Calculated properties

formula & symmetry & case & method & result \\
\hline
PtPdGeSi & P2$_1$/m & - & MACE-MPA-0 (machine-learned potential) & compression modulus 141 GPa \\
SnBiSbTe$_4$ & - & freestanding sheet, uniaxial strain ε$_{yy}$ = +3%, y in-plane and ⊥ shortest lattice vector & DFT (LDA) & m$_e$* 0.10 m_0 \\